According to a collision-limit estimate on ωB97M(2)//PBE0-D3(BJ) with Lindemann falloff, the gas-phase reaction N2 → 2 N (remark: not checked against measurements) has a log k upper limit (base 10, k in s⁻¹) at 300 °C and 100 Pa N$_2$ of -78.2.
According to a collision-limit estimate on ωB97M-V//PBE0-D3(BJ) with Lindemann falloff, the gas-phase reaction Ru(CH3)Cp(CO)2 → Ru(CH3)(CO)2 + Cp (remark: not checked against measurements; unsure, as CCSD(T) disagrees) has a log k upper limit (base 10, k in s⁻¹) at 300 °C and 100 Pa N$_2$ of -16.3.
According to a collision-limit estimate on ωB97M-V//PBE0-D3(BJ) with Lindemann falloff, the gas-phase reaction SiClF3 → SiF3 + Cl (remark: not checked against measurements) has a log k upper limit (base 10, k in s⁻¹) at 300 °C and 100 Pa N$_2$ of -28.8.
At the a collision-limit estimate on r2SCAN-D4//PBE0-D3(BJ) with Lindemann falloff level, the gas-phase reaction cyclo[C(CH2CH3)CH2CH2CH2CH2CH] → cyclo[C(CH2CH3)CH2CH2CH2CHCH] + H (remark: not checked against measurements) shows a log k upper limit (base 10, k in s⁻¹) at 300 °C and 100 Pa N$_2$ of -12.1.
According to a collision-limit estimate on CCSD(T)//PBE0-D3(BJ) with Lindemann falloff, the gas-phase reaction CHCF → CCF + H (remark: not checked against measurements; a large T1 diagnostic; the program warned about an electronic state) has a log k upper limit (base 10, k in s⁻¹) at 300 °C and 100 Pa N$_2$ of -36.8.
At the a collision-limit estimate on r2SCAN-D4//PBE0-D3(BJ) with Lindemann falloff level, the gas-phase reaction SiH3OCH3 → SiH3O + CH3 (remark: not checked against measurements) shows a log k upper limit (base 10, k in s⁻¹) at 300 °C and 100 Pa N$_2$ of -14.3.
At the a collision-limit estimate on CCSD(T)//PBE0-D3(BJ) with Lindemann falloff level, the gas-phase reaction Al(CH3CH(CH2)CH3)Cl2 → Al(CH3CHCH2)Cl2 + CH3 (remark: not checked against measurements) shows a log k upper limit (base 10, k in s⁻¹) at 300 °C and 100 Pa N$_2$ of -11.2.
According to a collision-limit estimate on ωB97M(2)//PBE0-D3(BJ) with Lindemann falloff, the gas-phase reaction cyclo[CH2CH2CH2CH2CH2CH2CHCH] → cyclo[CH2CH2CH2CH2CH2CHCHCH] + H (remark: not checked against measurements) has a log k upper limit (base 10, k in s⁻¹) at 300 °C and 100 Pa N$_2$ of -15.4.
According to a collision-limit estimate on CCSD(T)//PBE0-D3(BJ) with Lindemann falloff, the gas-phase reaction CpH → Cp + H (remark: not checked against measurements) has a log k upper limit (base 10, k in s⁻¹) at 300 °C and 100 Pa N$_2$ of -14.3.
According to a collision-limit estimate on ωB97M(2)//PBE0-D3(BJ) with Lindemann falloff, the gas-phase reaction Ir(EtCp)(cod) → Ir(cyclo[C(CH2)CHCHCHCH])(cod) + CH3 (cod: 1,5-cyclooctadiene) (remark: not checked against measurements) has a log k upper limit (base 10, k in s⁻¹) at 300 °C and 100 Pa N$_2$ of -12.2.
At the a collision-limit estimate on ωB97M(2)//PBE0-D3(BJ) with Lindemann falloff level, the gas-phase reaction CoI2 → CoI + I (remark: not checked against measurements; spin-orbit coupling is treated only roughly) shows a log k upper limit (base 10, k in s⁻¹) at 300 °C and 100 Pa N$_2$ of -14.1.
At the transition-state theory on ωB97M(2)//PBE0-D3(BJ) with Lindemann falloff level, the gas-phase reaction Sc(Me-amd)3 → Sc(CH3NC(CH2)NCH3)(Me-amd) + HMe-amd (HMe-amd: N,N'-dimethylacetamidine, Me-amd: N,N'-dimethylacetamidinate) (remark: the same calculation in ωB97M-V missed its lab check on main-group rates; the saddle lies below the separated products) shows a log k upper limit (base 10, k in s⁻¹) at 300 °C and 100 Pa N$_2$ of -7.3.
According to a collision-limit estimate on PBE0-D3(BJ) with Lindemann falloff, the gas-phase reaction CHCF → CHC + F (remark: not checked against measurements) has a log k upper limit (base 10, k in s⁻¹) at 300 °C and 100 Pa N$_2$ of -36.2.
According to a collision-limit estimate on ωB97M-V//PBE0-D3(BJ) with Lindemann falloff, the gas-phase reaction SiCl3N(C(CH3)(NCH3))(CH3) → SiCl3NC(CH3)(NCH3) + CH3 (remark: not checked against measurements) has a log k upper limit (base 10, k in s⁻¹) at 300 °C and 100 Pa N$_2$ of -13.3.
According to a collision-limit estimate on ωB97M-V//PBE0-D3(BJ) with Lindemann falloff, the gas-phase reaction CH3CH(CH3)NCHCHO → CH3CHNCHCHO + CH3 (remark: not checked against measurements) has a log k upper limit (base 10, k in s⁻¹) at 300 °C and 100 Pa N$_2$ of -7.4.
At the a collision-limit estimate on ωB97M-V//PBE0-D3(BJ) with Lindemann falloff level, the gas-phase reaction Al(N(CH3)2)Br2 → Al(CH3NCH2)Br2 + H (remark: not checked against measurements) shows a log k upper limit (base 10, k in s⁻¹) at 300 °C and 100 Pa N$_2$ of -17.1.